DFT results

Ga3AsP2O12 (C2), biaxial ε∥ = -1.6%, (001) plane; r2SCAN meta-GGA; effective mass of electrons: 0.57 m_e
Ca3NSb (Pm-3m); GLLB-SC; effective mass of electrons: 0.25 m_e
orthorhombic MgGeN2 (Pna21); r2SCAN meta-GGA; effective mass of electrons: 0.26 m_e
TiNa2O3 (C2/c), +0.5% axial strain in the [001] direction; DFT (PBEsol); effective mass of electrons: 2.60 m_e
SiO2 (C2/c), biaxial ε∥ = -1.5%, (001) plane; PBE+D3; effective mass of electrons: 0.52 m_e; vs observed: SiO2 (amorphous): electron mass 0.5 m_e (film, tunnelling effective mass, thermally grown thin oxide, Fowler-Nordheim tunnelling)
PbZnSeTe (P3m1); mBJ; effective mass of electrons: 0.47 m_e
Zn2SSe (P3m1), biaxial ε∥ = +2%, (0001) plane; DFT (PBEsol); effective mass of electrons: 0.12 m_e
ZrHfO4 (Pc), pressurized to 12 GPa; DFT (PBEsol) (remark: doubtful); effective mass of electrons: 0.90 m_e
HfSSe, sheet; DFT (PBE) (remark: doubtful: the result may have an error that comes from the set-up or the analysis); effective mass of electrons: 0.63 m_e
Hf2SnPb3O9 (P4/mmm); DFT (PBEsol) (remark: doubtful); effective mass of electrons: 0.28 m_e
Al4P3As (Cm), -1.2% uniaxial strain along [010]; r2SCAN meta-GGA; effective mass of electrons: 0.32 m_e
NbTaO5 (P2/m), biaxial ε∥ = -1%, (100) plane; DFT (PBEsol) (remark: doubtful); effective mass of electrons: 0.65 m_e
YLaGeI2, free-standing 2D crystal, +0.75% in-plane biaxial strain; r2SCAN meta-GGA; effective mass of electrons: 0.32 m_e
cubic BSb; PBE+D3; effective mass of electrons: 0.33 m_e
Ga2TeSe (P-6m2), P-6m2 order with 5% unlike pairs; PBE+D3(BJ) (remark: doubtful); effective mass of electrons: 0.09 m_e
TiSiO4 (P-421m); DFT (PBE); effective mass of electrons: 2.14 m_e
Si2GeO6 (C222), biaxial ε∥ = +3%, (001) plane; DFT (PBEsol); effective mass of electrons: 0.53 m_e
Al5NP4 (Imm2), +1.6% strain along [010], no Poisson relaxation; PBE+D3; effective mass of electrons: 0.44 m_e
Ga3AlCu4O8 (P-3m1); DFT (PBE); effective mass of electrons: 0.54 m_e
In4SiO8 (C2/m), pressurized to 1.5 GPa; mBJ; effective mass of electrons: 0.34 m_e
Ag3LiCl4 (P-43m); GFN1-xTB (tight binding); effective mass of electrons: 1.06 m_e
Li5Cl4Br (I4/mmm), pressurized to 16 GPa; PW91; effective mass of electrons: 0.41 m_e
MoWS2Se2 (Pm), biaxial ε∥ = +3%, (001) plane; GFN1-xTB (tight binding); effective mass of electrons: 0.93 m_e
GeBi2Te4, free-standing 2D crystal, uniaxial ΔL/L0 = +0.8% along the in-plane direction orthogonal to a shortest lattice vector; DFT (PBE); effective mass of electrons: 0.11 m_e
Sc3In5N8 (P222); DFT-LDA; effective mass of electrons: 0.26 m_e
Sr2H3I (P-3m1), -1% axial strain in the [1-100] direction; DFT (PBE) (remark: doubtful); effective mass of electrons: 0.57 m_e
Pb2LuSbO6 (P4/mmm); r2SCAN meta-GGA; effective mass of electrons: 0.42 m_e
AgLiN2O4 (Cm); DFT (PBE) (remark: doubtful); effective mass of electrons: 2.96 m_e
Hf3Si3N8 (P-6), on the lattice of Ge3Si3N8; mBJ; effective mass of electrons: 0.53 m_e
SnPt2S6 (P-3m1); r2SCAN+rVV10; effective mass of electrons: 0.57 m_e
ZnSnO2 (P4mm); DFT-LDA (remark: doubtful); effective mass of electrons: 0.33 m_e
ScAlNb2O8 (C222), +3.6% biaxial strain in the (010) plane; optB88-vdW (remark: doubtful); effective mass of electrons: 0.48 m_e